First-principles data

O vacancy (V_O) in an MIM stack of amorphous SiO2 with TiN(001) electrodes, 1.7 more O atoms/nm² (2-fold Si-coordinated site in a-SiO2, 6.2 Å from the electrode's outermost plane at interface 2, 8.6×10¹³ cm⁻²) was studied in DFT (r2SCAN) (remark: one site in one model), where its charge state at the electrode Fermi level equals 0.00 e, its number of electrons transferred from the defect to the electrode (Bader) equals -0.01 and its d_min(Si–Si) across the vacancy equals 2.45 angstrom.
La on Hf's site in a stack of amorphous HfO2 between TiN(001) electrodes (5.4 Å from the electrode's outer plane at interface 1, in the amorphous HfO2, at a site bonded to 6 O, 8.6×10¹³ per cm²) was studied in LAK (remark: one site in one model), where its charge state at the electrode Fermi level equals -1 e, its number of electrons transferred from the defect to the electrode (Bader) equals -0.46 and its Bader charge of the La atom equals 2.17 e.